{"formula": "Hg2MgTe3", "sg": "Cmc21", "xc": "r2SCAN+rVV10", "√⟨u_a²⟩ of Te at 298 K [Å]": 0.150, "b-axis RMS displacement of Te at 298 K [Å]": 0.151, "rms vibrational amplitude of tellurium in the c direction at 298 K [Å]": 0.147}
{"formula": "TlHgAuTe2", "sg": "P2/c", "xc": "r2SCAN+rVV10", "principal component of the electric field gradient at the mercury site [×10²¹ V/m²]": -15.2, "asymmetry parameter of the electric field gradient at Hg": 0.83, "absolute value of the nuclear quadrupole coupling constant of mercury [MHz]": 143, "highest Hg NQR frequency [MHz]": 79.0}
{"formula": "Al2Au2Cu5", "sg": "C2/m", "xc": "r2SCAN", "principal component of the electric field gradient at the gold site [×10²¹ V/m²]": -11.1, "asymmetry parameter of the electric field gradient at Au": 0.32, "absolute value of the nuclear quadrupole coupling constant of gold [MHz]": 147, "highest Au NQR frequency [MHz]": 74.7}
{"formula": "AuGe4K3", "sg": "Pmmn", "case": "Mössbauer hyperfine parameters of 197Au", "xc": "r2SCAN", "quadrupole splitting (QS) at the Au site [mm/s]": -4.97, "principal component of the electric field gradient at the gold site [×10²¹ V/m²]": -46.7, "asymmetry parameter of the electric field gradient at Au": 0.12}